formula  space group  functional  result
Bi2 In4 Li2 S1 Se3  C2, monoclinic  PET-OMAD-S (machine-learned potential)  Voigt–Reuss–Hill shear modulus 11.31 GPa; VRH Young's modulus 30.46 GPa; frequency of the highest optical mode at Γ in the computed cell 366.4 cm^-1; enthalpy of mixing ΔH_mix from the I4̄m2 end members LiIn₂BiSe₂ and LiIn₂BiS₂ -0.069 meV atom⁻¹; Voigt-Reuss-Hill Poisson ratio ν_VRH 0.347; longitudinal sound speed in the polycrystalline material 2.944 km/s
Sc2RuZn4  P4/nmm  PET-OMat-S (machine-learned potential)  Voigt–Reuss–Hill shear modulus 50.84 GPa; VRH Young's modulus 129.9 GPa; elastic tensor component C11 157.8 GPa; elastic tensor component C12 77.71 GPa; elastic tensor component C13 60.67 GPa; elastic tensor component C33 164.5 GPa
Co1 Mn6 Ni1 P8  Cm, monoclinic  MACE-MPA-0 (machine-learned potential)  Voigt–Reuss–Hill shear modulus 127.5 GPa; VRH Young's modulus 312.8 GPa; frequency of the highest optical mode at Γ in the computed cell 345.8 cm^-1; enthalpy of mixing ΔH_mix from the Pm end members Mn₃NiP₄ and Mn₃CoP₄ 0.729 meV atom⁻¹; Voigt-Reuss-Hill Poisson ratio ν_VRH 0.227; longitudinal sound speed in the polycrystalline material 7.542 km/s
Mo3WSi4Ge4  Immm  PET-OMat-S (machine-learned potential)  Voigt–Reuss–Hill shear modulus 139.9 GPa; VRH Young's modulus 332.9 GPa; frequency of the highest optical mode at Γ in the computed cell 363.9 cm^-1; enthalpy of mixing ΔH_mix from the Cmmm end members MoSiGe and WSiGe 0.651 meV atom⁻¹; Voigt-Reuss-Hill Poisson ratio ν_VRH 0.190; longitudinal sound speed in the polycrystalline material 6.611 km/s
W4AlIn3O16  P-1  CHGNet 0.3.0 (machine-learned potential)  Voigt–Reuss–Hill shear modulus 50.99 GPa; VRH Young's modulus 138.3 GPa; frequency of the highest optical mode at Γ in the computed cell 677.7 cm^-1; enthalpy of mixing ΔH_mix from the I41/a end members WAlO₄ and WInO₄ 17.63 meV atom⁻¹; Voigt-Reuss-Hill Poisson ratio ν_VRH 0.356; longitudinal sound speed in the polycrystalline material 5.441 km/s
HfTi3Zr8N4  C2/m  SevenNet-l3i5 (machine-learned potential)  Voigt–Reuss–Hill shear modulus 50.66 GPa; VRH Young's modulus 134.6 GPa; frequency of the highest optical mode at Γ in the computed cell 611.4 cm^-1; enthalpy of mixing ΔH_mix from the Immm end members HfZr₂N and TiZr₂N 8.409 meV atom⁻¹; Voigt-Reuss-Hill Poisson ratio ν_VRH 0.329; longitudinal sound speed in the polycrystalline material 5.453 km/s
Li1 Na1 Te2 Zn1  P3m1, trigonal  PET-MAD-S 1.6 (machine-learned potential)  Voigt–Reuss–Hill shear modulus 16.18 GPa; VRH Young's modulus 40.44 GPa; elastic tensor component C11 60.47 GPa; elastic tensor component C12 19.14 GPa; elastic tensor component C13 11.97 GPa; elastic tensor component C33 41.60 GPa
Li2 O6 Ru1 Sn1  Pnn2, orthorhombic  MACE-MPA-0 (machine-learned potential)  Voigt–Reuss–Hill shear modulus 41.74 GPa; VRH Young's modulus 108.1 GPa; Voigt-Reuss-Hill Poisson ratio ν_VRH 0.295; longitudinal sound speed in the polycrystalline material 5.433 km/s; S-wave velocity of the polycrystalline material 2.932 km/s; Debye temperature from elastic constants 434.5 K
CdAl4Sb4S  R3m  SevenNet-0 (machine-learned potential)  Voigt–Reuss–Hill shear modulus 16.78 GPa; VRH Young's modulus 45.10 GPa; elastic tensor component C11 71.83 GPa; elastic tensor component C12 36.34 GPa; elastic tensor component C13 34.58 GPa; elastic tensor component C33 77.88 GPa
Ag1 Cu3 Ga4 Pt8  Immm, orthorhombic  PET-OMAD-S (machine-learned potential)  Voigt–Reuss–Hill shear modulus 60.93 GPa; VRH Young's modulus 165.6 GPa; frequency of the highest optical mode at Γ in the computed cell 221.0 cm^-1; enthalpy of mixing ΔH_mix from the I4/mmm end members Pt₂CuGa and Pt₂AgGa 1.973 meV atom⁻¹; Voigt-Reuss-Hill Poisson ratio ν_VRH 0.359; longitudinal sound speed in the polycrystalline material 4.191 km/s
Ti3Mo2  R-3m  EAM (force field)  Voigt–Reuss–Hill shear modulus 67.55 GPa; VRH Young's modulus 175.4 GPa; elastic tensor component C11 257.3 GPa; elastic tensor component C12 103.3 GPa; elastic tensor component C13 78.73 GPa; elastic tensor component C33 268.0 GPa
Bi1 Mg6 N1 Sb1  F4̄3m, cubic  PET-MAD-S 1.6 (machine-learned potential)  Voigt–Reuss–Hill shear modulus 21.62 GPa; VRH Young's modulus 57.25 GPa; frequency of the highest optical mode at Γ in the computed cell 434.7 cm^-1; enthalpy of mixing ΔH_mix from the Fm3̄m end members Mg₆Bi₂N and Mg₆Sb₂N 1.684 meV atom⁻¹; Voigt-Reuss-Hill Poisson ratio ν_VRH 0.324; longitudinal sound speed in the polycrystalline material 4.272 km/s
Ca2 H6 Ru1  Fm3̄m, cubic  LDA  Voigt–Reuss–Hill shear modulus 46.42 GPa; VRH Young's modulus 112.9 GPa; elastic tensor component C11 137.0 GPa; elastic tensor component C12 31.05 GPa; elastic tensor component C44 42.49 GPa; Voigt-Reuss-Hill Poisson ratio ν_VRH 0.216
Au3 Ba3 Ge1 In6 Si2  Fmm2, orthorhombic  PET-OMat-S (machine-learned potential)  Voigt–Reuss–Hill shear modulus 24.75 GPa; VRH Young's modulus 63.61 GPa; frequency of the highest optical mode at Γ in the computed cell 266.4 cm^-1; enthalpy of mixing ΔH_mix from the I4mm end members BaAuIn₂Ge and BaAuIn₂Si 0.414 meV atom⁻¹; Voigt-Reuss-Hill Poisson ratio ν_VRH 0.285; longitudinal sound speed in the polycrystalline material 3.273 km/s
Ba5 O8 Sr1 Ti1  Immm, orthorhombic  SevenNet-l3i5+D3(BJ) (machine-learned potential)  Voigt–Reuss–Hill shear modulus 42.53 GPa; VRH Young's modulus 107.6 GPa; frequency of the highest optical mode at Γ in the computed cell 523.7 cm^-1; Voigt-Reuss-Hill Poisson ratio ν_VRH 0.265; longitudinal sound speed in the polycrystalline material 5.019 km/s; S-wave velocity of the polycrystalline material 2.839 km/s
Ti2 V2 W3  R3̄m, rhombohedral  PET-OMat-S (machine-learned potential)  Voigt–Reuss–Hill shear modulus 43.26 GPa; VRH Young's modulus 120.9 GPa; elastic tensor component C11 251.2 GPa; elastic tensor component C12 164.6 GPa; elastic tensor component C13 169.1 GPa; elastic tensor component C33 249.1 GPa
B2 Fe1 Ni3  C2, monoclinic  MACE-MPA-0 (machine-learned potential)  Voigt–Reuss–Hill shear modulus 107.1 GPa; VRH Young's modulus 279.1 GPa; Voigt-Reuss-Hill Poisson ratio ν_VRH 0.304
Al3 B1 Ga1 P5  Cm, monoclinic  MACE-MPA-0 (machine-learned potential)  Voigt–Reuss–Hill shear modulus 44.57 GPa; VRH Young's modulus 115.1 GPa; frequency of the highest optical mode at Γ in the computed cell 518.1 cm^-1; enthalpy of mixing ΔH_mix from the Imm2 end members Al₃B₂P₅ and Al₃Ga₂P₅ 25.32 meV atom⁻¹; Voigt-Reuss-Hill Poisson ratio ν_VRH 0.291; hardness (Vickers, empirical estimate) 6.731 GPa
PdAu8Zn6  R-3  SevenNet-0 (machine-learned potential)  Voigt–Reuss–Hill shear modulus 13.02 GPa; VRH Young's modulus 37.28 GPa; elastic tensor component C11 108.1 GPa; elastic tensor component C12 77.59 GPa; elastic tensor component C13 81.26 GPa; elastic tensor component C33 133.7 GPa
As2 Li9 Sb1  Immm, orthorhombic  MACE-MPA-0 (machine-learned potential)  Voigt–Reuss–Hill shear modulus 28.47 GPa; VRH Young's modulus 69.10 GPa; frequency of the highest optical mode at Γ in the computed cell 421.8 cm^-1; enthalpy of mixing ΔH_mix from the Fm3̄m end members Li₃Sb and Li₃As 8.864 meV atom⁻¹; Voigt-Reuss-Hill Poisson ratio ν_VRH 0.214; longitudinal sound speed in the polycrystalline material 5.129 km/s
Ni1 O4 V1  C2/c, monoclinic  PET-OMat-S (machine-learned potential)  Voigt–Reuss–Hill shear modulus 31.79 GPa; VRH Young's modulus 81.16 GPa; Voigt-Reuss-Hill Poisson ratio ν_VRH 0.276; longitudinal sound speed in the polycrystalline material 5.061 km/s; S-wave velocity of the polycrystalline material 2.813 km/s; Debye temperature from elastic constants 407.9 K
C1 N3 Ti6  P2₁/m, monoclinic  PET-OMat-S (machine-learned potential)  Voigt–Reuss–Hill shear modulus 111.9 GPa; VRH Young's modulus 282.9 GPa; Voigt-Reuss-Hill Poisson ratio ν_VRH 0.264; longitudinal sound speed in the polycrystalline material 8.329 km/s; S-wave velocity of the polycrystalline material 4.715 km/s; Debye temperature from elastic constants 696.5 K
Bi1 Zr1  P2₁3, cubic  PET-OMAD-S (machine-learned potential)  Voigt–Reuss–Hill shear modulus 41.76 GPa; VRH Young's modulus 108.8 GPa; elastic tensor component C11 175.7 GPa; elastic tensor component C12 50.27 GPa; elastic tensor component C44 31.64 GPa; Voigt-Reuss-Hill Poisson ratio ν_VRH 0.303
Mg1 Pd4 Pt4  I4/mmm, tetragonal  EAM (force field)  Voigt–Reuss–Hill shear modulus 49.09 GPa; VRH Young's modulus 135.6 GPa; elastic tensor component C11 246.4 GPa; elastic tensor component C12 132.3 GPa; elastic tensor component C13 177.4 GPa; elastic tensor component C33 261.2 GPa